First-principles data

formula  system  method  remark  C_Q(¹⁷O) [MHz]
low-density amorphous InGaZnO4 (5.24 g/cm³)  O atom (bonded to 3 Ga and 1 Zn at 1.84 to 2.27 Å), defect-free, quenched sample 6  HSE06 on r2SCAN geometries  such values missed their lab check; a learned potential made the glass  -2.60